Simulation summary

OH-terminated amorphous SiO2 (4.1 OH nm⁻²), reaction O-H* + HfCp(OMe)3 → O-Hf(C5H5)(OMe)2* + MeOH (HfCp(OMe)3 = (cyclopentadienyl)trimethoxohafnium), lateral cell area: 1.45 nm² by r2SCAN+rVV10 (remark: not checked against measurements; one patch of a glass that a learned potential made; the slab has a lower form) → ΔE_rxn (separated reactants → adsorbed products) -1.77 eV, reaction energy from the separated reactants to the separated products -1.13 eV, gaseous product desorption energy 0.64 eV
amorphous In-Zn oxide (In:Zn = 1:3), Zn atom (bonded to 4 O; 2.43 Å from the defect) at an O vacancy holding two H (charge +2; as one H on metal and a hydroxyl; the missing O was bonded to 1 In and 3 Zn; nearest metals Zn at 2.0 Å, Zn at 2.3 Å, Zn at 2.4 Å, In at 2.4 Å and Zn at 3.2 Å) by DFT-r2SCAN (remark: not checked against measurements; a learned potential made the glass; without the cell's charged background, about 0.2 eV higher per unit of positive charge; with the core hole its sign may differ) → initial-state Zn 1s core-level binding energy shift relative to the Zn average in the defect-free film 0.07 eV, defect-induced initial-state shift in the Zn 1s binding energy of the same atom 0.24 eV
the reaction BHCl2* → BHCl* + Cl* on Mo(321) by harmonic transition-state theory on RPBE//rev-vdW-DF2 → log10 of the rate constant of the forward reaction in s⁻¹ at 200 °C 12.3, log10 of the rate constant of the forward reaction in s⁻¹ at 300 °C 12.5, log10 of the rate constant of the forward reaction in s⁻¹ at 400 °C 12.5, log10(k_rev/s⁻¹) at 300 °C, per site at unit coverages -0.7, log10 of the reactive uptake coefficient per gas-surface collision at T = 300 °C 0.0
gas-phase dissociative electron attachment e⁻ + PtCp(OH) → PtCp⁻ + OH by PBE0-D3(BJ)//ωB97X-D3(BJ) (remark: not checked against measurements) → 0 K thermochemical threshold energy 2.28 eV